formula & system & functional & remark & radial force constant k$_r$ between Ta and each of its 4 nearest N neighbours [eV/Å²] \\
\hline
indium nitride & point defect Ta$_\text{In}$, charge +2 & DFT-PBEsol & from a small supercell, whose images affect the defect strongly; the host's gap nearly or wholly closes in this functional & 15.6 \\